First-principles data

Crystal	Space group	Case	Method	Remark	Result
cubic C (carbon)	#227	H at an interstitial site adjacent to a substitutional Be impurity, charge 0, spin 1/2, about Cs symmetry, nucleus: C with 3 C at 1.50 to 1.52 Å and 1 Be at 1.58 Å, 2.74 Å from the atom with the most spin, mean of 2 alike	r2SCAN on HSE06 geometries	probably depends on the cell's size; in a test radical the isotropic part was over 25% off the all-electron value	¹³C isotropic hyperfine parameter a_iso 6.88 MHz; dipolar part of the ¹³C hyperfine interaction, (A∥ − A_iso)/2 5.65 MHz
unpassivated Ni(111) surface	-	reaction NH3 → NH2* + H* (dissociative adsorption), 0.83 nm² slab cell	transition-state theory on r2SCAN+rVV10	this method missed its lab check on barriers	log10 of the gas-surface reaction rate in s⁻¹ per free site at a reactant gas pressure of 1 Torr and 300 °C 1.1; log10 of the gas-surface reaction rate in s⁻¹ per free site at a reactant gas pressure of 1 Torr and 400 °C 1.3; lg(k/s⁻¹), adsorbed state → TS, at 100 °C -2.7; lg(k/s⁻¹), adsorbed state → TS, at 200 °C 0.5; lg(k/s⁻¹), adsorbed state → TS, at 300 °C 2.5; lg(k/s⁻¹), adsorbed state → TS, at 400 °C 4.0
In vacancy close to the interface between Al2O3 and the cation-terminated (001) surface of In0.5Ga0.5As	-	9.3 Å into the In0.5Ga0.5As from interface 2, the lower cation-terminated (001) face of In0.5Ga0.5As against Al2O3, at a site bonded to 4 As	HSE06	one site in one model; the defect moves or rebonds away from this site; this method missed its lab check	U_eff (q = +2) -0.60 eV
slab model of the monoclinic HfO2 (001) surface (P21/c, free-standing, 6 cation layers)	-	2×1 cell, bare, doped with 1 N for O and 1 F for O per 53 Å² cell, dopants in the outermost cation layer	one-shot HSE06 on r2SCAN+rVV10 orbitals and geometries	not checked against measurements; the k-mesh can miss a band edge	ionization energy of the surface near the dopants 7.45 eV; ionization energy I of the face farther from the dopants 7.97 eV; dopant-side electron affinity 2.51 eV; depth of the conduction band minimum below the vacuum level of the far face 3.02 eV; computed band gap (counting any surface states) 4.94 eV
amorphous Ga-Zn-O with Ga:Zn = 2:1	-	O atom (bonded to 2 Ga and 1 Zn; 3.39 Å from the defect) at interstitial H (charge -1; as a hydroxyl; nearest metals Ga at 2.5 Å, Ga at 2.7 Å, Ga at 3.1 Å, Ga at 3.3 Å and Ga at 3.3 Å)	r2SCAN	such values missed their lab check; a learned potential made the glass; metals trap two of the electrons; includes a lasting rearrangement of the glass	¹⁷O C_Q 5.42 MHz; quadrupole asymmetry parameter η 0.74
HfO2 (polar orthorhombic, No. 29) doped with Y and Mo on 6.25% and 3.12% of the cation sites respectively	-	σ = 0, Hf29Y2MoO64 SQS (one configuration), monodomain, direction 1 = longest axis, direction 3 = +P defined from the fluorite structure	r2SCAN	not checked against measurements	piezoelectric strain coefficient d33 -1.7 pm/V; piezoelectric strain coefficient d31 -5.5 pm/V; piezoelectric strain coefficient d32 -2.0 pm/V; piezoelectric strain coefficient d15 -3.9 pm/V; piezoelectric strain coefficient d24 7.2 pm/V; d33,f piezo coefficient of a clamped thin film (c-axis direction) -3.69 pm/V
2H-WSe2 (P63/mmc) with S on 2.08% of the Se sites (6.7×10²⁰ cm⁻³)	-	bulk layered crystal, periodic array of neutral dopants, at the undoped r2SCAN+rVV10 lattice, no spin-orbit coupling	LAK on r2SCAN+rVV10 geometries	not checked against measurements	energy of the electron valley a fraction 0.25 from K toward H, referenced to the CBM, undoped host 0.262 eV; doped-minus-undoped energy of the conduction valley at 0.25 of the way from K to H relative to the conduction band edge -0.018 eV; depth of the valence valley at K below the valence band edge in the undoped host 0.222 eV; shift on doping of the K hole-valley depth below the valence band maximum 0.013 eV
elementary step (CH3)2NNH2* → N(CH3)2* + NH2* over Mo(110) in the presence of 3.6 preadsorbed PF3 species per nm²	-	simulation cell of 1.12 nm² in the surface plane	harmonic transition-state theory on r2SCAN+rVV10//rev-vdW-DF2	the same calculation in rev-vdW-DF2 missed its lab check on clean surfaces' barriers; any barrier to entering the layer is left out; may be too fast, as any rise to the separated fragments isn't counted	log10 of the reactive sticking coefficient at 300 °C, neglecting site blocking by the layer 0.0
Ag substituting for Ni at the Σ3 (111)[1-10] symmetric tilt grain boundary in CsCl-type NiAl	-	substituting for Ni 1.2 Å from the boundary plane, one solute atom per 0.57 nm²	r2SCAN	not checked against measurements	solute segregation energy, referenced to a substitutional site in bulk NiAl (negative values favour segregation) -0.32 eV
reaction H2* → 2 H* on Al-terminated Al3Ta(110) precovered with 3.6 N(CH3)2 per nm²	-	simulation cell of 1.4 nm² in the surface plane	RPBE//rev-vdW-DF2	the saddle is mainly another motion than the bond's breaking	activation barrier relative to the adsorbed reactant 1.07 eV; activation barrier for the back reaction starting from separately adsorbed products 1.39 eV; transition-state energy referenced to the vapor-phase reactant 1.07 eV
zinc-blende SiGe	F-43m	interstitial Co, an ordered alloy, charge 0, spin 3/2, about Td symmetry, nucleus: Ge with 4 Si at 2.40 to 2.41 Å, 4.86 Å from the atom with the most spin, mean of 4 alike	r2SCAN on HSE06 geometries	the isotropic part lacks core polarization	isotropic component of the germanium-73 hyperfine tensor -9.36 MHz; uniaxial part (A∥ − A_iso)/2 of the Ge-73 hyperfine tensor -0.18 MHz
an N vacancy with added F near the interface of Si3N4 on the polar faces of GaN	-	5.1 Å into the amorphous Si3N4 from interface 1, the Ga face, (0001), of GaN against Si3N4	HSE06	one site in one model; shallow levels aren't counted; includes a wider rearrangement of the stack	stable charge state at the VBM of GaN 2 e; stable defect charge state at EF = EC of GaN 0.00 e
wz-Al0.75Sc0.25N:Zn,Hf with 4.17% Zn and 4.17% Hf as percentages of all cation sites	-	zero stress, one Al32Sc12Hf2Zn2N48 SQS supercell, coherent switching path through the planar layered-hexagonal structure	LDA	not checked against measurements	ferroelectric switching barrier 63.7 meV per formula unit; energy difference between the reversed and initial states at fixed dopant positions 9.3 meV per formula unit; spontaneous polarisation along c, taken as half the switched charge 112.2 μC/cm2
one-layer AlInSSe2 sheet isostructural with α-In2Se3, atomic layers Se-Al-S-In-Se counted from the bottom	-	polar AbBaC arrangement at its own equilibrium lattice, where the polar form has its tetrahedrally coordinated metal below	r2SCAN	not checked against measurements	ΔE_tot w.r.t. the polar polymorph 2.30 meV per 5-atom cell
the reaction SiH2F2* → SiHF2* + H* on Si-terminated HfSi(210) (axes b < c < a)	-	-	harmonic transition-state theory on RPBE//rev-vdW-DF2	-	base-10 logarithm of the forward reaction rate constant in s⁻¹ at 200 °C 10.0; base-10 logarithm of the forward reaction rate constant in s⁻¹ at 300 °C 10.7; base-10 logarithm of the forward reaction rate constant in s⁻¹ at 400 °C 11.2; log10 of the reverse reaction rate per site in s⁻¹ at unit coverages and 300 °C 13.1; base-10 logarithm of the reactive sticking coefficient at 300 °C -0.7
α-Al2O3	R-3c	Mg on Al's site next to Zn on Al's site, charge 0, spin 1, about C1 symmetry, nucleus: Mg with 6 O at 1.93 to 2.07 Å, part of the defect, 1.99 Å from the atom with the most spin	HSE06	the isotropic part lacks core polarization	principal value of A(²⁵Mg) with the lowest magnitude 1.55 MHz; ²⁵Mg HFC principal component Aii (middle in magnitude) 1.74 MHz; largest-magnitude principal value of the ²⁵Mg hyperfine tensor 2.03 MHz